Computed values

[PBEsol+DMFT] CaVMnP2 (I-4m2): largest long-lived d-shell local moment in the paramagnetic state = 1.703 Bohr magnetons, maximum short-time (τ = 0) d-shell moment = 2.461 Bohr magnetons